First-principles data

Al(C2H5)F adsorbate on the Al/Ir-terminated IrAl(110) facet; rev-vdW-DF2; shortest Al-Ir distance (adsorbate Al, surface Ir): 2.56 Å; shortest adsorbate-surface Al-Al bond length: 2.72 Å; shortest F-Al distance (adsorbate F, surface Al): 1.91 Å; adsorbate Al–C bond length: 1.96 Å; adsorbate C–H bond length: 1.10 Å; intramolecular C–C bond length of the adsorbed species: 1.53 Å